Calculated properties

| Formula | Space group | System | Method | Remark | Result |
|---|---|---|---|---|---|
| low-density amorphous structure of InGaZnO4 at 5.24 grams per cubic centimetre | - | Zn atom (bonded to 5 O; 3.41 Å from the defect) at an O vacancy (charge +2; the missing O was bonded to 1 In, 1 Ga and 2 Zn; nearest metals In at 2.3 Å, Zn at 2.4 Å, Zn at 2.5 Å, Ga at 2.8 Å and Zn at 3.4 Å) | HSE06 on r²SCAN geometries | such values missed their lab check; a learned potential made the glass; the sign means little, as η is near 1 | electric quadrupole interaction constant C_Q(⁶⁷Zn) 18.0 MHz |
| amorphous Si3N4, surface groups: 4.3 NH2/nm² + 4.3 NH/nm² | - | reaction Ru(chd)(CO)3 → Ru(chd)(CO)2* + CO (Ru(chd)(CO)3 = tricarbonyl(1,3-cyclohexadiene)ruthenium), A = 1.16 nm² per cell | r²SCAN+rVV10 | this method missed its lab check on barriers; its edge-sharing tetrahedra may be unusually reactive; one patch of a glass that a learned potential made; the slab has a lower form | activation energy from the adsorbed state 1.63 eV; apparent activation energy relative to the separated reactants 0.83 eV |
| ring-C6 adsorbed on Si-terminated CoSi2(111) | - | ring-C6: a ring of bare carbon atoms | rev-vdW-DF2 | - | Bader net charge Q_ads -2.64 e; work function shift on adsorption at 1 adsorbate per 1.12 nm² 0.06 eV; harmonic ν_max of the adsorbate 1291 cm⁻¹ |
| uncovered (111) face of iridium | - | Cl atom (bonded to 3 Ir of the surface) of reacted SiMe2Cl2 (split into C2H6ClSi (on Ir) and Cl (on Ir)), areal coverage of 0.98 per square nanometer | r²SCAN ΔSCF on r²SCAN+rVV10 geometries | not checked against measurements; other products may be lower | core-level Cl 2p3/2 binding-energy shift (relative to Cl bonded to Si in gaseous SiMe2Cl2, after adding the adsorbate-free surface's work function) -1.48 eV; initial-state part of the Cl 2p3/2 shift (relative to Cl bonded to Si in gaseous SiMe2Cl2, after adding the adsorbate-free surface's work function) 2.20 eV; final-state (screening) part of the Cl 2p3/2 shift (relative to Cl bonded to Si in gaseous SiMe2Cl2, after adding the adsorbate-free surface's work function) -3.68 eV |
| Cu(111) with an adlayer of N atoms | - | in-plane cell area 0.9 nm² | r²SCAN+rVV10//rev-vdW-DF2 | - | mean formation energy per adsorbate at 1.1 per nm², against N2(g) 1.10 eV |
| diamond cubic Si | Fd-3m | Ca on Si's site, with the pure elements as reservoirs | r²SCAN with HSE06 band edges | not converged with the cell's size; not checked against measurements | formation energy with the Fermi level at midgap 3.08 eV; most stable charge state with the Fermi level at midgap 0.00 e |
| a-SiO2 with an OH site density of 4.1 sites/nm² | - | reaction [CHO2]* + HfCl4 → Cl* + [CHO2]HfCl3 at a full inhibitor layer of HCOOH (bound by HCOOH + OH* → CHO2* + H2O; 4.1 per nm²), A = 1.45 nm² per cell | ωB97M-V//r²SCAN+rVV10 | not checked against measurements; from a constrained structure, not a true saddle; one patch of a glass that a learned potential made; the slab has a lower form | apparent activation energy relative to the separated reactants -0.06 eV; activation energy from the adsorbed state 1.33 eV |
| Zn(acac) adsorbed on Co(0001) | - | acac: acetylacetonate | rev-vdW-DF2 | some starts fell apart, so it may be short-lived | Bader net charge Q_ads -0.02 e; work function shift on adsorption at 1 adsorbate per 0.85 nm² -1.35 eV; harmonic ν_max of the adsorbate 3110 cm⁻¹ |
| reaction Ru(EtCp)(dmpd)* → Ru(cyclo[C(CHCH3)CHCHCHCH])(dmpd)* + H* on Ru(0001) precovered with 7.5 O per nm² | - | 1.59 nm² cell, dmpd: 2,4-dimethylpentadienyl | harmonic transition-state theory on optB88-vdW//rev-vdW-DF2 | the same calculation in rev-vdW-DF2 missed its lab check on clean surfaces' barriers; the barrier may be too high, as the path starts above the reactants' lowest state; may be too fast, as any rise to the separated fragments isn't counted | log10 k_fwd (s⁻¹) at 200 °C 4.0; log10 k_fwd (s⁻¹) at 300 °C 5.6; log10 k_fwd (s⁻¹) at 400 °C 6.7 |
| clean (110) facet of Mo | - | reaction MoO2Cl2 → MoO2Cl* + Cl* at a full inhibitor layer of hexamethyldisilazane (bound by SiMe3(NHSiMe3) → SiC3H10N* + SiC3H9*; 1.3 per nm²), A = 1.54 nm² per cell | rev-vdW-DF2//r²SCAN+rVV10 | not checked against measurements; the inhibitors move aside, over an unknown barrier | ΔEr for forming the adsorbed products from the non-interacting reactants -3.72 eV |
| hydroxylated anatase TiO2(001) slab with 4.7 terminally bound OH per nm² of surface | - | O atom (in C9H21O6Ti; bonded to H and O; donating an H bond to O) of the adsorbed product of the step O-Ti(OiPr)3* + O3 → O-Ti(OiPr)2(OCMe2-OOOH)* (earlier: Ti(OiPr)4 binds at O-H and loses OiPr as iPrOH), areal coverage of 0.78 per square nanometer | r²SCAN ΔSCF on r²SCAN+rVV10 geometries | its lab check passed, but had no case like this; the real surface's full reconstruction is left out; the product may have lower forms; less sure, as electrons probably drifted into a level that the hole pulls down | O 1s core-level binding energy (CLBE, from the surface's pre-adsorption vacuum level, aligned to one measured peak) 539.10 eV; EB(O 1s) − EB(substrate O 1s) 3.45 eV; O 1s core-level shift from the substrate line (final-state part only) 1.97 eV |
| pristine TiN(100) | - | C atom (bonded to 3 H and N; one of 8 alike) of intact adsorbed Hf(NMe2)4, areal coverage of 0.86 per square nanometer | PBEsol ΔSCF on r²SCAN+rVV10 geometries | its lab check passed, but had no case like this; the hole is probably overscreened in this small cell | BE(C 1s) relative to the Fermi edge with single-line experimental calibration 286.44 eV |
| monoclinic HfO2 | - | Ru_{i} center, charge +3, spin 1/2, about Ci symmetry, nucleus: O with 1 Ru at 2.01 Å and 3 Hf at 2.13 to 2.22 Å, 2.01 Å from the atom with the most spin, mean of 2 alike | r²SCAN on HSE06 geometries | - | ¹⁷O quadrupolar coupling constant CQ -4.04 MHz; atomic spin population (Voronoi partitioning) 0.038 electrons |
| CH adsorbed on Si/Ti-terminated C54-TiSi2(131) (axes a < b < c) | - | - | rev-vdW-DF2 | this method missed its lab check | E_form using CH4 gas and H2 gas as references 0.79 eV |
| amorphous oxide of Ga and Zn in the atomic ratio 1:5 | - | Zn atom (bonded to 4 O; 2.81 Å from the defect) at interstitial H (charge +1; as a hydroxyl; nearest metals Zn at 2.4 Å, Zn at 2.4 Å, Zn at 2.6 Å, Zn at 2.8 Å and Zn at 2.8 Å) | DFT (r2SCAN) | such values missed their lab check; a learned potential made the glass; includes a lasting rearrangement of the glass | electric quadrupole interaction constant C_Q(⁶⁷Zn) -22.4 MHz; quadrupolar asymmetry parameter ηQ 0.27 |
| SiC (polytype 3C, space group F-43m, dopant In, C-site dopant occupancy 3.7%, concentration 1.8×10²¹ cm⁻³) | - | non-SOC calculation, ordered array of neutral impurities, host at its undoped r2SCAN lattice constants | HSE06 on r²SCAN geometries | not checked against measurements | calculated mean energy of the lowest majority-spin In p level in the gap (above the valence band edge) 0.950 eV; calculated bottom of the lowest majority-spin In p level in the gap (above the valence band edge) 0.910 eV; calculated top of the lowest majority-spin In p level in the gap (above the valence band edge) 0.980 eV; filling of the lowest majority-spin In p level in the gap 100 %; share on In of the lowest majority-spin In p level in the gap 37 % |
| N on O's site in amorphous In-Ga-Zn oxide (In:Ga:Zn = 2:1:1) | - | at an O site originally bonded to Ga at 1.79 Å, Zn at 1.93 Å, In at 2.08 Å | DFT (r2SCAN) | a learned potential made the glass; not checked against measurements, and a related check on crystals missed; one site in one model | trap level Et − Ev (−/+) 1.10 eV |
| reaction [Zr(OH)4(H2O)2] + H4SiO4 ⇌ [Zr(H3SiO4)(OH)3(H2O)2] + H2O in aqueous solution | - | ligand, in any protonation state: silicate | r²SCAN-D4/SMD//B3LYP-D4 with no outer waters | not checked against measurements, and ωB97M-V/SMD's mean absolute error on binding constants is 8.1 log units | logarithmic equilibrium constant log K at 25 °C 4.4 |
| amorphous oxide of In and Ga in the atomic ratio 1:1 | - | In atom (neighbours O at 2.04, 2.11, 2.18, 2.28 and 2.39 Å; H at 1.95 Å; nearest metal Ga at 2.95 Å; 1.95 Å from the defect) at interstitial H (charge 0; as H on metal; nearest metals In at 1.9 Å, Ga at 2.3 Å, In at 2.5 Å, Ga at 2.9 Å and In at 3.1 Å) | LAK on r²SCAN geometries | a learned potential made the glass; the structure isn't a minimum in HSE06; this form is never the stable one in HSE06 | s-like net spin within the atom's PAW radius -0.013 electrons; p-projected spin density integrated over the atomic PAW sphere 0.016 electrons; d component of the site-projected spin magnetisation (PAW sphere) 0.026 electrons |
| WOCl4* → WCl4* + O* on W(110) | - | - | rev-vdW-DF2 | this method puts whole depositions too far uphill | reaction energy for separately adsorbed reactants and products -1.08 eV |
| CF3CO* → CF2CO* + F* on Rh(211) | - | - | rev-vdW-DF2 | - | C-F bond length in the transition state (breaking bond) 2.02 angstrom; TS imaginary mode frequency with a frozen slab (absolute value) 261 cm⁻¹; Bader charge on the adsorbate in the transition state (net) -0.95 e; zero-point energy correction to the forward activation energy -0.05 eV |
| 3C-SiC | #216 | Zn_{C} center, net charge: +1, number of unpaired electrons: 3 | DFT (r2SCAN) | - | isotropic on-site force constant of Zn 16.1 eV/Å² |
| the 180° domain wall on (11-20) in wurtzite MgSe | - | the armchair inversion boundary, at -3% biaxial strain across the polar axis | r²SCAN+rVV10 | this method missed its lab check | domain-wall expansion (wall-normal) 10 pm |
| gas-phase ion-pair dissociation e⁻ + TaF5(AsH3) → TaF4(AsH3)⁺ + F⁻ + e⁻ | - | - | B2GP-PLYP-D3(BJ)//ωB97X-D3(BJ) | not checked against measurements | Eth (thermochemical, 0 K) 9.44 eV |
| isolated neutral Nb–Hf atom pair | - | lowest electronic state found, relative to the separated-atom limit | scalar-relativistic Hartree-Fock | not checked against measurements; lacks spin-orbit coupling, which matters here | interaction energy ΔE_int at 1.1 Å 136.7 eV; interaction energy ΔE_int at 1.2 Å 86.65 eV; interaction energy ΔE_int at 1.3 Å 55.03 eV; interaction energy ΔE_int at 1.4 Å 34.92 eV; interaction energy ΔE_int at 1.5 Å 22.10 eV; interaction energy ΔE_int at 1.6 Å 13.59 eV |
| the gas-phase dissociative electron attachment e⁻ + GaMe2(SMe) → GaMe2⁻ + SMe | - | - | PBE0-D3(BJ)//ωB97X-D3(BJ) | not checked against measurements | Eth (thermochemical, 0 K) 2.63 eV |
| a regular O atom near the interface of amorphous HfO2 on amorphous InGaZnO4 | - | 2.7 Å into the amorphous InGaZnO4 from interface 1, total charge +1, reaction: O-H → H on another O, sought towards the channel's middle | DFT (r2SCAN) | one path at one site in one model; may include a change elsewhere in the stack; not checked against measurements | activation barrier in the forward direction 0.79 eV; reverse reaction barrier 0.34 eV; ΔE = E_final − E_initial 0.44 eV |
| gas-phase ion-pair formation e⁻ + nBuSH → CH2CH2SH⁻ (as loosely held pieces) + C2H5⁺ + e⁻ | - | parent molecule: 1-butanethiol | PBE0-D3(BJ)//ωB97X-D3(BJ) | not checked against measurements | Eth (thermochemical, 0 K) 9.92 eV |
| one Rh atom on free-standing monolayer h-BN with a 21.8° tilt boundary of pentagons and heptagons, with N-N bonds | - | - | RPBE on r²SCAN+rVV10 geometries | the same calculation in r2SCAN+rVV10 missed its lab check; the highest hop lies on one face, not in the crossing | ETS (through-sheet penetration, free atom = 0) 0.44 eV; saddle-point energy for permeation through the sheet, relative to an adatom on the pristine sheet 1.03 eV |
| PtSrGe | #198 | r2SCAN-optimized geometry | r²SCAN+SOC + Boltzmann transport with a constant mean free path | the same calculation in r2SCAN missed its lab check | weak-field ordinary Hall coefficient at 295 K 10.9 ×10⁻¹⁰ m³/C |
| ThSi2-type BaGe2 | #141 | r2SCAN-optimized geometry | DFT (r2SCAN) | - | ballistic conductance per unit area across the (001) plane 0.179 ×10¹⁵ S/m²; ballistic conductance per unit area across the (100) plane 0.243 ×10¹⁵ S/m²; ballistic conductance per unit area across the (110) plane 0.255 ×10¹⁵ S/m²; ballistic conductance per unit area across the (101) plane 0.240 ×10¹⁵ S/m²; ballistic conductance per unit area across the (111) plane 0.255 ×10¹⁵ S/m² |
| removal of one oxygen atom from an isolated WO(OH)2 molecule to leave W(OH)2 | - | - | PBE0-D3(BJ)//ωB97X-D3(BJ) | not checked against measurements; a ground state's spin is unsure | D_0 7.50 eV |